WMoS3Te in P3m1 (biaxially strained by -1.5% in the (0001) plane) was studied in PBE+D3(BJ), where its unit cell dimension a equals 3.183 Å, its c-axis lattice parameter equals 12.51 Å, its calculated density equals 7.615 g cm⁻³, its mean nearest-neighbour distance equals 2.453 Å, its shortest Te nearest-neighbour distance equals 2.702 Å and its distance from tellurium to the furthest atom in its first coordination sphere equals 2.702 Å.
TaWMo2 in P2/m (biaxially strained by -1% in the (001) plane) was studied in PBE, where its unit cell dimension a equals 2.759 Å, its length of lattice vector b equals 4.460 Å, its c-axis lattice parameter equals 5.361 Å, its calculated density equals 14.21 g cm⁻³, its mean nearest-neighbour distance equals 2.744 Å and its shortest W nearest-neighbour distance equals 2.739 Å.
Within r2SCAN, Mg3Sb2As2P2 in Cmm2 (+0.5% [010] uniaxial strain) is found to have a unit cell dimension a of 8.689 Å, a length of lattice vector b of 8.904 Å, a c-axis lattice parameter of 6.225 Å, a calculated density of 3.643 g cm⁻³, a mean nearest-neighbour distance of 2.653 Å and a shortest As nearest-neighbour distance of 2.686 Å.
Within PBEsol, TiSiO4 in C2 is found to have a unit cell dimension a of 5.598 Å, a length of lattice vector b of 9.696 Å, a c-axis lattice parameter of 9.091 Å, a calculated density of 1.884 g cm⁻³, a mean nearest-neighbour distance of 1.666 Å and a ∠(a, c) of the conventional cell of 90.01 deg.